DFT results

SrMgPdSi2 (space group I-4m2), (100) surface plane, 8.5 Å thick film | DFT (PBEsol) | E_vac − EF 3.57 eV
CaZn2GaSi, (100) film, about 8 Å thick (on the ordered crystal's own axes), with Sr for the outermost Ca | DFT (PBEsol) | E_vac − EF 3.73 eV